## bare (111)-oriented iridium surface, Cl atom (in Cl3Si; bonded to Si, and to Ir of the surface) of reacted Si2Cl6 (split into Cl2Si (on Ir), Cl3Si (on Ir) and Cl (on Ir)), coverage 0.98 per nm²
PBEsol ΔSCF on r2SCAN+rVV10 geometries results
remark: not checked against measurements; other products may be lower
Cl 2p3/2 binding energy shift relative to Cl bonded to Si in gas-phase Si2Cl6 (work function of the adsorbate-free surface added): -1.93 eV

## amorphous Al2O3 with 7.2 OH per nm², Cl atom (bonded to Si; accepting 2 H bonds from O) of intact adsorbed SiH3Cl, coverage 0.90 per nm²
PBEsol ΔSCF on r2SCAN+rVV10 geometries results
remark: not checked against measurements; one small patch, and a learned potential made the glass; the surface is metastable, as it has a lower form; a bond of the surface opens
Cl 2p3/2 core-level shift with respect to Si-bound Cl in gaseous SiH3Cl: -2.84 eV

## hydroxylated monoclinic HfO2(-111), with 2.3 terminal OH and 2.3 bridging OH per nm², Cl atom (bonded to Ta, and to Hf of the surface; Cl-Ta 2.53 Å, Cl-surface Hf 2.89 Å) of intact adsorbed TaCl5, coverage 0.76 per nm²
PBEsol ΔSCF on r2SCAN+rVV10 geometries results
remark: not checked against measurements; a bond of the surface opens
Cl 2p3/2 core-level shift relative to Cl bonded to Ta in gas-phase TaCl5 (heavy-atom neighbor at 2.32 Å): -1.80 eV

## amorphous SiO2 surface with Si-CH3 species at an areal density of 4.1 nm⁻², Cl atom (bonded to Si of the surface) of reacted Cl2 (split into CH3Cl (with CH3 from the slab, with no bond to the surface) and Cl (on Si)), coverage 0.69 per nm²
r2SCAN ΔSCF on r2SCAN+rVV10 geometries results
remark: not checked against measurements; one small patch, and a learned potential made the glass; other products may be lower
Cl 2p3/2 BE shift (reference: Cl attached to Cl in Cl2 vapor): -2.50 eV
initial-state contribution to the Cl 2p3/2 core-level shift relative to Cl bonded to Cl in gas-phase Cl2: -1.56 eV
core-hole screening component of the Cl 2p3/2 XPS shift relative to Cl-bonded Cl in gaseous Cl2: -0.94 eV

## Ru(0001), with a quarter layer of O in hcp hollows (2×2), Cl atom (bonded to Zr) of intact adsorbed ZrCl4, coverage 0.99 per nm²
RPBE ΔSCF on r2SCAN+rVV10 geometries results
remark: not checked against measurements
Cl 2p3/2 binding energy shift relative to Cl bonded to Zr in gas-phase ZrCl4 (work function of the adsorbate-free surface added): -2.40 eV

## Si(100)-(2×1) with every dimer capped by one OH and one H, the OH groups aligned on one side of the row, Cl atom (bonded to B; one of 3 alike) of intact adsorbed BCl3, coverage 0.85 per nm²
r2SCAN ΔSCF on r2SCAN+rVV10 geometries results
remark: not checked against measurements; at best metastable, as a reacted form is lower
Cl 2p3/2 core-level shift with respect to B-bound Cl in gaseous BCl3: -3.34 eV
initial-state term of ΔEB(Cl 2p3/2) relative to Cl attached to B in BCl3 gas: -1.58 eV
final-state contribution to the Cl 2p3/2 core-level shift relative to Cl bonded to B in gas-phase BCl3: -1.76 eV

## 0.5 ML O(3-fold hollow)/Mo(110)-(2×1), Cl atom (in Cl3Hf; bonded to Hf, and to 2 Mo of the surface) of the adsorbed product of the step HfCl4 → HfCl3* + Cl*, coverage 0.89 per nm²
RPBE ΔSCF on r2SCAN+rVV10 geometries results
remark: not checked against measurements; the product may have lower forms
Cl 2p3/2 binding energy shift relative to Cl bonded to Hf in gas-phase HfCl4 (work function of the adsorbate-free surface added): -2.31 eV

## clean RuAl(110) slab, Cl atom (bonded to Al and 2 Ru of the surface) of reacted AlMeCl2 (split into CH3AlCl (on Ru) and Cl (on Al and Ru)), coverage 1.00 per nm²
PBEsol ΔSCF on r2SCAN+rVV10 geometries results
remark: not checked against measurements; other products may be lower
core-level Cl 2p3/2 binding-energy shift (relative to Cl bonded to Al in gaseous AlMeCl2, after adding the adsorbate-free surface's work function): -2.13 eV

## bare CoSi2(111), ending in a Si-Co-Si trilayer, Cl atom (bonded to Si and Co of the surface) of reacted MoCl5 (split into Cl3Mo (on Co and Si), Cl (on Co and Si) and Cl (on Si)), coverage 0.91 per nm²
RPBE ΔSCF on r2SCAN+rVV10 geometries results
remark: not checked against measurements; other products may be lower
Cl 2p3/2 binding energy shift relative to Cl bonded to H in gas-phase HCl (work function of the adsorbate-free surface added): -3.55 eV